Computed values

gaseous CF3CF=CH2, name: 2,3,3,3-tetrafluoropropene by PBE0-D3(BJ)//ωB97X-D3(BJ) -> vertical ionization energy 11.05 eV, adiabatic ionization energy 10.57 eV
gaseous AlCl2(SH), name: dichloro(sulfanyl)aluminium by CCSD(T)//ωB97X-D3(BJ) (remark: not checked against measurements) -> vertical ionization energy 10.66 eV, adiabatic ionization energy 10.13 eV, adiabatic electron affinity 1.13 eV, anion vertical detachment energy 2.31 eV
gaseous MoCl5(NCO), name: pentachloro(isocyanato)molybdenum by ωB97M-V//ωB97X-D3(BJ) (remark: not checked against measurements) -> vertical ionization energy 10.86 eV
gaseous MoF5(NH2), name: amidopentafluoromolybdenum by r²SCAN-D4//ωB97X-D3(BJ) (remark: not checked against measurements) -> vertical ionization energy 11.35 eV, adiabatic ionization energy 10.12 eV, vertical electron affinity 2.30 eV, adiabatic electron affinity 3.15 eV, anion vertical detachment energy 3.43 eV
gaseous RhBr(CO), name: bromo(carbonyl)rhodium by r²SCAN-D4//ωB97X-D3(BJ) (remark: not checked against measurements) -> vertical ionization energy 9.20 eV, vertical electron affinity 2.63 eV, adiabatic electron affinity 2.85 eV, anion vertical detachment energy 2.93 eV
gaseous NFCl2, name: dichlorofluoroamine by ωB97M-V//ωB97X-D3(BJ) -> vertical ionization energy 11.11 eV
gaseous Cu(allyl)2, name: bis(allyl)copper by B2GP-PLYP-D3(BJ)//ωB97X-D3(BJ) (remark: not checked against measurements) -> vertical ionization energy 6.39 eV, adiabatic ionization energy 5.48 eV, vertical electron affinity 0.70 eV, adiabatic electron affinity (the anion is rearranged) 1.99 eV, anion vertical detachment energy (the anion is rearranged) 2.95 eV
gaseous Sb(OMe)2, name: dimethoxoantimony by CCSD(T)//ωB97X-D3(BJ) (remark: not checked against measurements) -> vertical ionization energy 7.55 eV, adiabatic ionization energy 6.95 eV, vertical electron affinity 0.95 eV, adiabatic electron affinity 1.22 eV, anion vertical detachment energy 1.33 eV
gaseous GaBr3(NCMe), name: (acetonitrile)tribromogallium by PBE0-D3(BJ)//ωB97X-D3(BJ) (remark: not checked against measurements) -> vertical ionization energy 9.34 eV, adiabatic ionization energy 8.97 eV, adiabatic electron affinity (the anion is in loosely held pieces) 1.74 eV, anion vertical detachment energy (the anion is in loosely held pieces) 3.63 eV
gaseous GaBr3(C2H4), name: tribromo(ethylene)gallium by PBE0-D3(BJ)//ωB97X-D3(BJ) (remark: not checked against measurements) -> vertical ionization energy 9.88 eV, adiabatic ionization energy 9.44 eV, vertical electron affinity 0.40 eV, adiabatic electron affinity 2.22 eV, anion vertical detachment energy 3.44 eV
gaseous Mo(O)EtCl, name: chloro(ethyl)oxomolybdenum by PBE0-D3(BJ)//ωB97X-D3(BJ) (remark: not checked against measurements; a ground state's spin is unsure) -> vertical ionization energy 7.55 eV, adiabatic ionization energy 7.39 eV, vertical electron affinity 0.59 eV, adiabatic electron affinity (the anion is rearranged) 2.44 eV
gaseous Mo(allyl)(CO)2, name: (allyl)dicarbonylmolybdenum by PBE0-D3(BJ)//ωB97X-D3(BJ) (remark: not checked against measurements; a ground state's spin is unsure) -> vertical ionization energy 7.27 eV, adiabatic ionization energy 6.71 eV, vertical electron affinity 1.45 eV, adiabatic electron affinity 1.79 eV
gaseous Mo(C2Me2)(CO)4, name: (2-butyne)tetracarbonylmolybdenum by B2GP-PLYP-D3(BJ)//ωB97X-D3(BJ) (remark: not checked against measurements) -> vertical ionization energy 7.61 eV, adiabatic ionization energy 7.40 eV, vertical electron affinity 0.47 eV, adiabatic electron affinity 0.78 eV, anion vertical detachment energy 1.59 eV
gaseous Ir(C2H4), name: (ethylene)iridium by r²SCAN-D4//ωB97X-D3(BJ) (remark: not checked against measurements) -> vertical ionization energy 7.55 eV, adiabatic ionization energy 7.56 eV, vertical electron affinity 0.69 eV
gaseous SiH2(SiMe3), name: dihydrido(trimethylsilyl)silicon by ωB97M-V//ωB97X-D3(BJ) (remark: not checked against measurements) -> vertical ionization energy 7.58 eV, vertical electron affinity 0.97 eV, adiabatic electron affinity 1.63 eV, anion vertical detachment energy 2.24 eV
gaseous WCl5(NCO), name: pentachloro(isocyanato)tungsten by PBE0-D3(BJ)//ωB97X-D3(BJ) (remark: not checked against measurements) -> vertical ionization energy 10.66 eV, adiabatic ionization energy 9.91 eV, vertical electron affinity 3.80 eV, adiabatic electron affinity 4.01 eV, anion vertical detachment energy 4.17 eV
gaseous C3H6, name: propene by B2GP-PLYP-D3(BJ)//ωB97X-D3(BJ) -> vertical ionization energy 9.84 eV, adiabatic ionization energy 9.50 eV
gaseous MgH, name: magnesium monohydride by ωB97M-V//ωB97X-D3(BJ) (remark: not checked against measurements) -> vertical ionization energy 6.88 eV, adiabatic ionization energy 6.85 eV, vertical electron affinity 0.75 eV, adiabatic electron affinity 0.84 eV, anion vertical detachment energy 0.87 eV
gaseous Sn(SH), name: (sulfanyl)tin by r²SCAN-D4//ωB97X-D3(BJ) (remark: not checked against measurements) -> vertical ionization energy 7.14 eV, adiabatic ionization energy 7.12 eV, vertical electron affinity 1.09 eV, adiabatic electron affinity 1.24 eV, anion vertical detachment energy 1.29 eV
gaseous SiHClI2, name: chlorodiiodosilane by ωB97M-V//ωB97X-D3(BJ) -> vertical ionization energy 9.69 eV
gaseous SiMeCl3, name: trichloro(methyl)silane by r²SCAN-D4//ωB97X-D3(BJ) (remark: not checked against measurements) -> vertical ionization energy 10.87 eV, adiabatic ionization energy 10.43 eV, anion vertical detachment energy 2.52 eV
gaseous MoHCl, name: chlorohydridomolybdenum by ωB97M-V//ωB97X-D3(BJ) (remark: not checked against measurements) -> vertical ionization energy 8.57 eV, adiabatic ionization energy (the cation is rearranged) 8.05 eV, vertical electron affinity 1.04 eV, adiabatic electron affinity 1.75 eV, anion vertical detachment energy 2.41 eV
gaseous MnO3, name: manganese trioxide by B2GP-PLYP-D3(BJ)//ωB97X-D3(BJ) (remark: the double hybrid and the other functionals disagree; spin-contaminated; an electronic state is unsure) -> vertical ionization energy 16.56 eV
gaseous Ru(NH3), name: ammineruthenium by r²SCAN-D4//ωB97X-D3(BJ) (remark: not checked against measurements; a ground state's spin is unsure) -> vertical ionization energy 5.97 eV, adiabatic ionization energy 5.80 eV, vertical electron affinity 0.50 eV, adiabatic electron affinity (the anion is in loosely held pieces) 0.64 eV